First-principles data

| Formula | Symmetry | Functional | Volume per atom [Å³/atom] |
|---|---|---|---|
| GaSnBi2 | Fm-3m | GGA-PBEsol | 26 |